formula & symmetry & case & functional & remark & result \\
\hline
4H-SiC & P6₃mc & Mgᵢ, in the growth that favours it most, with chemical potentials relative to the elements of -0.01 eV for Mg & r2SCAN with HSE06 band edges & a lower state may be missing; not checked against measurements & formation energy with Fermi level at valence band top (charge +2) 2.03 eV; formation energy with Fermi level in mid gap 5.17 eV \\
alpha-Si₃N₄ & - & Crᵢ, in the growth that favours it most, with chemical potentials relative to the elements of 0 eV for Cr & r2SCAN with HSE06 band edges & a lower state may be missing; an unsure finite-size correction; not checked against measurements & formation energy with Fermi level at valence band top (charge +3) -2.50 eV; formation energy with Fermi level at valence band top (charge -4) 28.00 eV \\
2H-MoS2 & P63/mmc & interstitial O, in the growth that favours it most, with chemical potentials relative to the elements of -1.84 eV for O & r2SCAN+rVV10 with HSE06 band edges & a lower state may be missing; not checked against measurements & formation energy with Fermi level at valence band top (charge 0) 1.65 eV; formation energy with Fermi level in mid gap 1.65 eV \\
anatase TiO₂ & I4₁/amd & Clᵢ, in the growth that favours it most, with chemical potentials relative to the elements of -1.2 eV for Cl & r2SCAN with HSE06 band edges & a lower state may be missing; not checked against measurements & formation energy with Fermi level at valence band top (charge +3) -0.49 eV; formation energy with Fermi level at valence band top (charge +2) 1.75 eV; formation energy with Fermi level at valence band top (charge +1) 2.94 eV; formation energy with Fermi level at valence band top (charge 0) 5.26 eV; formation energy with Fermi level at valence band top (charge -1) 7.36 eV; formation energy with Fermi level in mid gap 4.75 eV \\
2H-WSe₂ & - & Taᵢ, in the growth that favours it most, with chemical potentials relative to the elements of -0.97 eV for Ta & r2SCAN+rVV10 with HSE06 band edges & a lower state may be missing; the defect may not keep this charge in a larger cell; an unsure finite-size correction; not checked against measurements & formation energy with Fermi level at valence band top (charge +4) 4.88 eV \\
GeSi₃ & P4̄m2 & Ni_Ge, an ordered alloy, in the growth that favours it most, with chemical potentials relative to the elements of -1.05 eV for Ni and 0 eV for Ge & r2SCAN with HSE06 band edges & not checked against measurements & formation energy with Fermi level at valence band top (charge 0) 2.63 eV; formation energy with Fermi level at valence band top (charge -1) 3.30 eV; formation energy with Fermi level at valence band top (charge -2) 4.35 eV; formation energy with Fermi level at valence band top (charge -3) 6.04 eV; formation energy with Fermi level in mid gap 2.63 eV \\
HfZrO₄ & Cmmm & Mg_Hf, in the growth that favours it most, with chemical potentials relative to the elements of -4.85 eV for Mg and -9.21 eV for Hf & r2SCAN with HSE06 band edges & the host itself is unstable; the chemical potentials are unsure; not checked against measurements & formation energy with Fermi level at valence band top (charge 0) 3.92 eV; formation energy with Fermi level at valence band top (charge -2) 5.08 eV; formation energy with Fermi level in mid gap -0.21 eV \\
m-ZrO₂ & - & Clᵢ, in the growth that favours it most, with chemical potentials relative to the elements of -1.2 eV for Cl & r2SCAN with HSE06 band edges & a lower state may be missing; not checked against measurements & formation energy with Fermi level at valence band top (charge +2) 2.33 eV; formation energy with Fermi level at valence band top (charge +1) 3.62 eV; formation energy with Fermi level at valence band top (charge 0) 5.41 eV; formation energy with Fermi level at valence band top (charge -1) 7.29 eV; formation energy with Fermi level in mid gap 4.69 eV \\
α-Ga₂O₃ & R3̄c & Tiᵢ, in the growth that favours it most, with chemical potentials relative to the elements of -3.44 eV for Ti & r2SCAN with HSE06 band edges & a lower state may be missing; not checked against measurements & formation energy with Fermi level at valence band top (charge +2) -2.21 eV \\
sinoite (Si₂ON₂) & - & B_N, with the pure elements as reservoirs & HSE06 & not checked against measurements & formation energy with Fermi level at valence band top (charge -2) 13.69 eV \\
alpha-GeTe & - & Auᵢ, with chemical potentials relative to the elements of 0 eV for Au & r2SCAN+rVV10 with HSE06 band edges & a lower state may be missing; the defect may not keep this charge in a larger cell; not checked against measurements & formation energy with Fermi level at valence band top (charge +3) 1.60 eV; formation energy with Fermi level at valence band top (charge +2) 1.30 eV \\
2H-WS₂ & - & Zn_W, in the growth that favours it most, with chemical potentials relative to the elements of -1.95 eV for Zn and -2.74 eV for W & r2SCAN+rVV10 with HSE06 band edges & an unsure finite-size correction; not checked against measurements & formation energy with Fermi level at valence band top (charge -3) 7.36 eV \\
ZnInGaO4 & R3m & Nb on In's site, in the growth that favours it most, with chemical potentials relative to the elements of -2.75 eV for Nb and -0.02 eV for In & r2SCAN with HSE06 band edges + a polaron self-interaction correction & not checked against measurements & formation energy with Fermi level at valence band top (charge +1) -1.92 eV \\
corundum (Al₂O₃) & - & Asᵢ, in the growth that favours it most, with chemical potentials relative to the elements of 0 eV for As & r2SCAN with HSE06 band edges & a lower state may be missing; not checked against measurements & formation energy with Fermi level at valence band top (charge +2) 2.77 eV; formation energy with Fermi level at valence band top (charge +1) 6.46 eV; formation energy with Fermi level at valence band top (charge -1) 18.07 eV; formation energy with Fermi level at valence band top (charge -2) 24.53 eV \\
polar orthorhombic HfO₂ & Pca2₁ & Pdᵢ, in the growth that favours it most, with chemical potentials relative to the elements of 0 eV for Pd & r2SCAN with HSE06 band edges & a lower state may be missing; not checked against measurements & formation energy with Fermi level at valence band top (charge -3) 20.31 eV; formation energy with Fermi level at valence band top (charge -4) 25.81 eV; formation energy with Fermi level in mid gap 5.56 eV \\
2H-MoTe₂ & - & Si_Te, in the growth that favours it most, with chemical potentials relative to the elements of -0.59 eV for Si and -0.3 eV for Te & r2SCAN+rVV10 with HSE06 band edges & a lower state may be missing; not checked against measurements & formation energy with Fermi level at valence band top (charge -1) 2.92 eV \\
B-Nb₂O₅ & C2/c & Mo_Nb, in the growth that favours it most, with chemical potentials relative to the elements of -1.45 eV for Mo and -4 eV for Nb & r2SCAN with HSE06 band edges & not checked against measurements & formation energy with Fermi level at valence band top (charge +1) -2.51 eV; formation energy with Fermi level at valence band top (charge 0) 0.63 eV; formation energy with Fermi level at valence band top (charge -1) 4.19 eV; formation energy with Fermi level at valence band top (charge -2) 7.79 eV; formation energy with Fermi level in mid gap -0.48 eV \\
B-Ta₂O₅ & C2/c & Wᵢ, in the growth that favours it most, with chemical potentials relative to the elements of 0 eV for W & r2SCAN with HSE06 band edges & a lower state may be missing; an unsure finite-size correction; not checked against measurements & formation energy with Fermi level at valence band top (charge +6) -16.16 eV; formation energy with Fermi level at valence band top (charge +5) -13.57 eV; formation energy with Fermi level at valence band top (charge +4) -10.71 eV; formation energy with Fermi level in mid gap -1.94 eV \\
2H-MoSe₂ & P6₃/mmc & Cl_Se, with the pure elements as reservoirs & HSE06 & not converged with the cell's size; not checked against measurements & formation energy with Fermi level at valence band top (charge 0) 0.99 eV \\
alpha-quartz SiO₂ & - & N_O, in the growth that favours it most, with chemical potentials relative to the elements of -1.03 eV for N and -3.69 eV for O & r2SCAN with HSE06 band edges & not checked against measurements & formation energy with Fermi level at valence band top (charge +1) 1.21 eV; formation energy with Fermi level at valence band top (charge 0) 2.61 eV; formation energy with Fermi level at valence band top (charge -1) 6.42 eV; formation energy with Fermi level in mid gap 2.52 eV \\
h-BN & - & Asᵢ, in the growth that favours it most, with chemical potentials relative to the elements of 0 eV for As & r2SCAN+rVV10 with HSE06 band edges & a lower state may be missing; an unsure finite-size correction; not checked against measurements & formation energy with Fermi level at valence band top (charge +3) 2.80 eV; formation energy with Fermi level at valence band top (charge +2) 2.92 eV; formation energy with Fermi level at valence band top (charge -3) 20.13 eV \\
In3AlAs4 & P-43m & Fe on Al's site, an ordered alloy, in the growth that favours it most, with chemical potentials relative to the elements of -0.02 eV for Fe and -0.97 eV for Al & r2SCAN+rVV10 with HSE06 band edges & not converged with the cell's size; not checked against measurements & formation energy with Fermi level at valence band top (charge +1) 1.20 eV \\
GaAl₇N₈ & Cm & Zn_Al, an ordered alloy, on the 2a site with 4 N neighbours at a mean 1.90 Å, in the growth that favours it most, with chemical potentials relative to the elements of 0 eV for Zn and -2.23 eV for Al & r2SCAN with HSE06 band edges & not checked against measurements & formation energy with Fermi level at valence band top (charge -1) 3.73 eV; formation energy with Fermi level in mid gap 1.12 eV \\
wurtzite BeO & P6₃mc & Cl_O, in the growth that favours it most, with chemical potentials relative to the elements of -2.47 eV for Cl and -5.95 eV for O & r2SCAN with HSE06 band edges & not converged with the cell's size; not checked against measurements & formation energy with Fermi level at valence band top (charge +1) -1.99 eV; formation energy with Fermi level at valence band top (charge 0) 6.47 eV; formation energy with Fermi level at valence band top (charge -1) 14.95 eV; formation energy with Fermi level in mid gap 2.80 eV \\